Calculated properties

Pb_Si in beta-silicon nitride (charge -1, spin 1/2, about Cs symmetry) was studied in HSE06 hybrid DFT (remark: this charge is never the stable one), where its net spin on all the N atoms equals 0.65 electrons, its net spin on all the Pb atoms equals 0.29 electrons and its net spin on all the Si atoms equals 0.06 electrons.

Within PBEsol on HSE06 geometries, the N_O–Ta_Zr center in monoclinic zirconia (charge +1, spin 1/2, on the O site with 3 Zr at a mean 2.09 Å, about C1 symmetry) (remark: this charge is never the stable one) is found to have a net spin on all the N atoms of 0.74 electrons, a net spin on all the O atoms of 0.27 electrons, a net spin on all the Ta atoms of -0.01 electrons and a net spin on all the Zr atoms of 0.00 electrons.

Within HSE06 hybrid DFT, P on Si's site next to P on Si's site in Si2N2O in Cmc21 (charge +1, spin 1/2, about C1 symmetry) (remark: this charge is never the stable one) is found to have a net spin on all the N atoms of 0.29 electrons, a net spin on all the O atoms of 0.19 electrons, a net spin on all the P atoms of 0.48 electrons and a net spin on all the Si atoms of 0.03 electrons.